Simulation summary

two CsCl-type RuAl(110) crystals separated by 7 atomic planes of rock-salt TaN(111) with Ta termination, bottom-up layer order, 8:12:8 surface meshes in the common cell, largest strain 3%, in-plane misorientation of close-packed rows 7° between layers 1 and 2 and 7° between layers 2 and 3
functional: r²SCAN
remark: an idealized interface
net Bader charge per unit area of the lower RuAl: -3.9 e/nm²
σ_Bader(TaN): 7.7 e/nm²
Bader-partitioned net charge per unit area of the upper RuAl: -3.9 e/nm²

CsCl-type RuAl(110) / C54 TiSi2(001) junction, layers listed bottom to top, 8:5 surface-cell match, strain up to 1.1%, close-packed rows of each crystal rotated 24° from those of the previous one, a < b < c setting
functional: r²SCAN
remark: an idealized interface
net Bader charge per unit area of the lower RuAl: -3.1 e/nm²
Bader-partitioned net charge per unit area of the upper TiSi2: 3.1 e/nm²